## WLiCl6 (space group P1)
r2SCAN+U+rVV10 results
in-plane hole effective mass: 11 mₑ
valence band DOS mass: 5.6 mₑ
valence band effective density of states Nv at 300 K: 3.3e+20 cm^-3
ΔE to next VB (same spin): 0.02 eV
energy offset to the valence-band maximum of the other spin channel: 0.12 eV

## C5H8CuO5 (space group P2_1/c)
r2SCAN+rVV10 results
in-plane hole effective mass: 47 mₑ
valence band DOS mass: 12 mₑ
valence band effective density of states Nv at 300 K: 1e+21 cm^-3
ΔE to next VB (same spin): 0.00 eV
energy offset to the valence-band maximum of the other spin channel: 0.06 eV

## FeNF2 (space group C2/m)
r2SCAN+U+rVV10 results
in-plane hole effective mass: 11 mₑ
valence band DOS mass: 14 mₑ
valence band effective density of states Nv at 300 K: 1.3e+21 cm^-3
ΔE to next VB (same spin): 0.03 eV
energy offset to the valence-band maximum of the other spin channel: 1.56 eV

## CrF3 (space group C2/m)
r2SCAN+U+rVV10 results
in-plane hole effective mass: 11 mₑ
valence band DOS mass: 13 mₑ
valence band effective density of states Nv at 300 K: 1.1e+21 cm^-3
ΔE to next VB (same spin): 0.02 eV
energy offset to the valence-band maximum of the other spin channel: 2.34 eV

## UCl2F2 (space group C2/m)
r2SCAN+rVV10 results
in-plane hole effective mass: 15 mₑ
valence band DOS mass: 8.7 mₑ
valence band effective density of states Nv at 300 K: 6.4e+20 cm^-3
ΔE to next VB (same spin): 0.00 eV
energy offset to the valence-band maximum of the other spin channel: 2.19 eV

## C12H8CuN4O2 (space group P2_1)
r2SCAN+rVV10 results
in-plane hole effective mass: 9.8 mₑ
valence band DOS mass: 5.8 mₑ
valence band effective density of states Nv at 300 K: 3.5e+20 cm^-3
ΔE to next VB (same spin): 0.09 eV
energy offset to the valence-band maximum of the other spin channel: 0.06 eV

## FeMnCl4 (space group C2/m)
r2SCAN+U+rVV10 results
in-plane hole effective mass: 4.3 mₑ
valence band DOS mass: 5.7 mₑ
valence band effective density of states Nv at 300 K: 3.4e+20 cm^-3
ΔE to next VB (same spin): 0.15 eV
energy offset to the valence-band maximum of the other spin channel: 0.55 eV

## NpScBr6 (space group C2/m)
r2SCAN+rVV10 results
in-plane hole effective mass: 2.8 mₑ
valence band DOS mass: 2.5 mₑ
valence band effective density of states Nv at 300 K: 1e+20 cm^-3
ΔE to next VB (same spin): 0.05 eV
energy offset to the valence-band maximum of the other spin channel: 1.65 eV